Crystal & Space group & Method & PBEsol gap of the bands other than f, at the valence in the Hubbard-I limit [eV] \\
\hline
NaEuTiO4 & Cmcm & PBEsol & 4.0 \\
EuSb2O4I & P4/mmm & PBEsol & 0.4 \\
sodium europium molybdenum oxide NaEuMo₂O₈ & C2/m & PBEsol & 3.9 \\
EuHCl & P4/nmm & PBEsol & 3.7 \\
Eu₂HfO₄Cl₂ & I4/mmm & PBEsol & 4.0 \\
EuBi(BO₃)₂ & R3̄ & PBEsol & 3.7 \\
hexagonal Gd₂O₃ & P3̄m1 & PBEsol & 4.0 \\